DFT results

a-Zr0.6Hf0.4O2/4H-SiC / r2SCAN meta-GGA (remark: a learned potential made the glass) / dielectric film density 6.857 g/cm^3 / high-frequency dielectric constant of the insulator 4.459
a-Si0.8Zr0.2O2/monolayer WS2 / r2SCAN meta-GGA (remark: a learned potential made the glass; this method failed its lab check) / dielectric film density 2.627 g/cm^3 / high-frequency dielectric constant of the insulator 2.398